DFT results

We ran r2SCAN+rVV10 on initially bare 4H-SiC(11-20), after adsorbing 29.8 O per nm² (1.07 nm² cell) (remark: a rebuilt layer, which a real surface needn't reach; from a provisional projection) and found that its initial-state average ICOHP of the back bonds to C left unbroken, for surface Si that gains 1 added O neighbors is -7.08 eV and its average Si-C back-bond ICOHP after surface modification (unbroken bonds, surface Si with 1 added O) is -6.79 eV.